Computed values

Calculations on Ca1 Hf2 O8 Te1 (space group No. 65) with DFT (r2SCAN) yield a mean electron effective mass of 0.73 electron masses.
With DFT (r2SCAN), we obtain for Au6 Zn1 (space group No. 166) an absorption of a small sphere in water (400 to 700 nm) of 36 μm²/μm³ and an absorption of a small sphere in water (700 to 1350 nm) of 0.56 μm²/μm³.